compound	symmetry	case	method	remark	result
cubic HfNiCuIn	F-43m, No. 216	Sc-for-Hf substitution, 1-in-8 replacement	r2SCAN meta-GGA	-	unit-cell edge length a 6.283 Å; mean dopant–neighbour distance over the 8 closest atoms 2.758 Å; change in average atomic volume 0.173 %
rhombohedral NiCuAl2	R3m, No. 160	-	MACE-MPA-0 (machine-learned potential)	-	incompressibility 116 GPa
Ru4Rh3	P63/m	(0001) surface, 8.5 Å film	HSE12	doubtful: it includes the strain energy of another functional's geometry	γ_surf 2.7 J/m^2
rhombohedral Cd7Se6Te	R3m, No. 160	Bi-for-Cd substitution (site 5 of 7), 1-in-21 replacement	r2SCAN meta-GGA	-	unit-cell edge length a 4.406 Å; lattice constant c 75.39 Å; mean dopant–neighbour distance over the 4 closest atoms 2.913 Å; change in average atomic volume 1.355 %
trigonal KBiS2(10-10) surface	P-3m1, No. 164	3.5 Å thin film	PET-OMAD-S (machine-learned potential)	-	γ_surf 0.5 J/m^2
rhombohedral SrInB2O6	R-3, No. 148	Ge-for-B substitution, 1-in-8 replacement	r2SCAN meta-GGA	-	density of electronic states g(E) within roughly 0.4 eV on either side of the Fermi level 0.431 states/eV per atom
hexagonal Tb2NiAs2	P63/mmc, No. 194	P-for-As substitution (3-fold site), 1-in-12 replacement	r2SCAN meta-GGA	-	substitutional energy -0.4 eV
beta-Y2Si2O7	-	Cr-for-Si substitution, 25% Cr substitution	HSE12	-	calculated largest energy gap near the Fermi level 4.810 eV; calculated energy gap between occupied and unoccupied states 4.810 eV; net spin magnetic moment per cell 2 μ_B; maximum atom-resolved spin moment 1.630 μ_B
rhombohedral Hf2PtNiSi2	R3m, No. 160	Au-for-Pt substitution, 1-in-4 replacement	r²SCAN+rVV10+SOC	-	calculated largest energy gap near the Fermi level 0.808 eV; calculated energy gap between occupied and unoccupied states 0.000 eV
rhombohedral LaAu4ZnAl2	R-3m, No. 166	Cu-for-Zn substitution, 1-in-4 replacement	HSE06 hybrid DFT	-	substitutional energy 0.1 eV
tetragonal SrInAlTe4(100) surface	P4/nbm, No. 125	12.4 Å thin film	HSE06 hybrid DFT	-	CBM depth below vacuum 4.1 eV
Zr10AlSn5	C2/m	close pair	r²SCAN+SOC	doubtful: it includes the strain energy of another functional's geometry	defect pairing energy (negative when pairing is favourable) -0.013 eV
trigonal In2GaSe2S	P3m1, No. 156	Br-for-Se substitution (site 2 of 4), 1-in-16 replacement	HSE06+D3(BJ)	-	calculated energy gap between occupied and unoccupied states 0.000 eV
MgMnZn4Se6	P-6	-	SevenNet-0 (machine-learned potential)	-	heat of formation -0.6 eV per atom
YbF3	-	(010) thin film, t ≈ 10 Å, outermost F atoms replaced with H	HSE06 hybrid DFT	-	calculated electronic band gap 0.0 eV
orthorhombic AuCu	Pmma, No. 51	Cd-for-Au substitution, 1-in-16 replacement	SG4	doubtful: it includes the strain energy of another functional's geometry	substitutional energy 0.1 eV